{"compound": "rhombohedral TlAl₃(BO₃)₄", "space_group": "R32", "system": "(101̄1) surface plane", "method": "r2SCAN+rVV10", "ionization potential (semilocal DFT) [eV]": 8.01, "CBM depth below vacuum (semi-local functional) [eV]": 5.90}